Q: What does rSCAN give for Cu₃TaSeS₃ (space group R3m, no. 160) (remark: doubtful: it includes the strain energy of another functional's geometry)?
A: The ΔE_mix vs. P4̄3m Cu₃TaS₄ and P4̄3m Cu₃TaSe₄ is -2.780 meV atom⁻¹.

Q: What does LDA give for Cu₃TaSe₂S₂ (space group Cmm2, no. 35) (remark: doubtful: it includes the strain energy of another functional's geometry)?
A: The ΔE_mix vs. P4̄3m Cu₃TaS₄ and P4̄3m Cu₃TaSe₄ is -5.296 meV atom⁻¹.